Simulation summary

HSE06 ΔSCF on r2SCAN+rVV10 geometries predicts that a Nb atom (bonded to 5 Cl, and to 3 O of the surface) of intact adsorbed NbCl5 on bare (0001) surface of α-Al₂O₃ (at a coverage of 0.73/nm²) (remark: its lab check passed, but had no case like this; its calibration, in a metal, may not carry over; at best metastable, as a reacted form is lower; less sure, as electrons probably drifted into a level that the hole pulls down; less sure for a transition metal in a compound) has a Nb 3d5/2 binding energy (referenced to the vacuum level of the adsorbate-free surface, calibrated to one measured line) of 213.20 eV. r2SCAN ΔSCF on r2SCAN+rVV10 geometries gives a Nb atom (bonded to 5 Cl, and to O of the surface) of intact adsorbed NbCl5 on Ir(111), with a quarter layer of O in fcc hollows (2×2) (coverage 0.98 per nm²) (remark: its lab check passed, but had no case like this; partly dissociated, with a bond stretched by over 18%; its calibration, in a metal, may not carry over; at best metastable, as a reacted form is lower; a bond of the surface opens; less sure for a transition metal in a compound) a BE(Nb 3d5/2) relative to the Fermi edge with single-line experimental calibration of 205.46 eV.